First-principles data

monoclinic ordered Ge0.5Si2.5N4 in Pm, No. 6, +2.4% biaxial strain in the (010) plane
functional: DFT (PBEsol)
remark: doubtful
reciprocal of the direction-averaged inverse hole effective mass: 5.292 mₑ
ΔE vs. the undeformed cell: 18.90 meV/atom

orthorhombic ordered Cd0.75Zn0.25S0.75Se0.25 in Ima2, No. 46
functional: DFT-LDA
reciprocal of the direction-averaged inverse hole effective mass: 0.244 mₑ

tetragonal O6PbSn2Sr in P4/mmm, No. 123
functional: optB88-vdW
remark: doubtful
reciprocal of the direction-averaged inverse hole effective mass: 1.422 mₑ

trigonal AlBNP in P3m1, No. 156, -3% biaxial strain in the (0001) plane
functional: r2SCAN meta-GGA
reciprocal of the direction-averaged inverse hole effective mass: 0.372 mₑ
ΔE vs. the undeformed cell: 32.16 meV/atom
average in-plane stress (σ_xx + σ_yy)/2 (tensile > 0): -15.69 GPa

cubic Ca3H3P in Pm-3m, No. 221
functional: DFT (PBE)
reciprocal of the direction-averaged inverse hole effective mass: 1.587 mₑ

alpha-Ga2O3 in R-3c, No. 167, +2% uniaxial strain along [0001]
functional: GLLB-SC
reciprocal of the direction-averaged inverse hole effective mass: 1.438 mₑ

orthorhombic CdTe6Zn5 in C222, No. 21
functional: DFT (PBE)
reciprocal of the direction-averaged inverse hole effective mass: 0.249 mₑ

rhombohedral AlBi2FeO6 in R3, No. 146, +3% uniaxial strain along [0001], other dimensions held
functional: DFT (PBE)
remark: doubtful
reciprocal of the direction-averaged inverse hole effective mass: 5.463 mₑ